SiOCH, modeled as methylated amorphous SiO2 with 2.8 Si-CH3 and 1.4 OH per nm², reaction [C4H9O3P]H* + Ru(EtCp)2 → [C4H9O3P]Ru(EtCp)* + EtCpH (Ru(EtCp)2 = bis(ethylcyclopentadienyl)ruthenium) at a full inhibitor layer of butylphosphonic acid (bound by BuPO3H2 + OH* → PC4H10O3* + H2O; 0.7 per nm²), 1.45 nm² supercell, gas pressure 10 Pa by transition-state theory on HSE06-D3(BJ)//r²SCAN+rVV10 (remark: not checked against measurements; one patch of a glass that a learned potential made; the slab may have a lower form; with estimated vibrations) → activation energy of the reaction from the adsorbed state, from the local Arrhenius slope at 250 °C 2.12 eV, log k (base 10, k in s⁻¹) for the surface reaction from the adsorbed state at 250 °C -7.3, lg(k_rev/s⁻¹), T = 250 °C 5.5, −k_B d ln k_des/d(1/T) of the gaseous product at 250 °C 1.15 eV, base-10 logarithm of the product desorption rate constant in s⁻¹ at 250 °C 8.1, log10 of the reactive sticking coefficient at 250 °C -16.9